First-principles data

At the LDA (VWN) level, MgCuSn (space group F-43m) shows an electronic density of states near the Fermi level (within about 0.2 eV) of 0.346 states/eV per atom and a Fermi-surface average of v_F of 9.866 10⁵ m/s.